First-principles data

GaEt3 adsorbed on a free sheet of graphene, coverage 0.77 per nm², intact | r²SCAN+rVV10 | shortest adsorbate-surface Ga(ads)···C(surf) contact (non-bonded) 3.40 angstrom